{"formula": "Ga₃InO₆", "sg": "R3, rhombohedral", "case": "(0001) biaxial strain, ε = +1%", "xc": "DFT-PBEsol", "mh* (harmonic average over directions) [m_e]": 1.596, "total energy per atom referenced to zero strain [meV atom⁻¹]": 2.383, "mean in-plane stress σ∥ (positive = tensile) [GPa]": 3.982}
{"formula": "O₃PtZn", "sg": "Cmcm, orthorhombic", "xc": "RPBE", "remark": "doubtful", "mh* (harmonic average over directions) [m_e]": 1.827}
{"formula": "Al₂O₆SrZr", "sg": "R32, rhombohedral", "xc": "DFT-PBE", "remark": "doubtful", "mh* (harmonic average over directions) [m_e]": 1.971}
{"formula": "KLaO₆Zr₂", "sg": "Amm2, orthorhombic", "xc": "vdW-DF-cx", "mh* (harmonic average over directions) [m_e]": 1.367}
{"formula": "MgPb2SSe2", "sg": "P-3m1", "xc": "DFT-PBE", "mh* (harmonic average over directions) [m_e]": 0.193, "G_Hill [GPa]": 27.62, "Young's modulus (Voigt–Reuss–Hill average) [GPa]": 70.64, "elastic tensor component C11 [GPa]": 84.29, "elastic tensor component C12 [GPa]": 34.84}
{"formula": "Al₃As₄Ga", "sg": "Cc, monoclinic", "xc": "TPSS", "mh* (harmonic average over directions) [m_e]": 0.214}
{"formula": "S₅SeSn₂Zr", "sg": "P3m1, trigonal", "xc": "rev-vdW-DF2", "mh* (harmonic average over directions) [m_e]": 0.587}
{"formula": "SnGe3O8", "sg": "C2/m", "case": "on the lattice of SnSi3O8", "xc": "DFT (LDA)", "remark": "doubtful", "mh* (harmonic average over directions) [m_e]": 1.681}